Simulation summary

| compound | case | theory | remark | E_vac − E_VBM [eV] |
|---|---|---|---|---|
| Ti4S4Te3Se | isolated sheet | HSE06 | doubtful: the k-points may have missed a band edge, or a crossing of bands | 4.70 |
| Bi2SbAsSe3Te3 | isolated sheet | PBEsol | doubtful | 5.47 |
| ScBiSTe2 | isolated sheet, isotropic in-plane strain of +1% | PBE | doubtful | 5.95 |
| Al6Se5S | isolated sheet | HSE06@PBE | - | 6.31 |
| ordered W0.25Mo0.75O3 | isolated sheet, isotropic in-plane strain of +1% | PBE | doubtful | 8.67 |
| platinum diselenide | isolated sheet, isotropic in-plane strain of +3% | r2SCAN | - | 5.95 |
| indium monotelluride | isolated sheet | WC | - | 5.39 |
| Ge2MoCrTe6 | isolated sheet, uniaxially strained in-plane by +2%, normal to a shortest lattice vector | PW91 | - | 5.13 |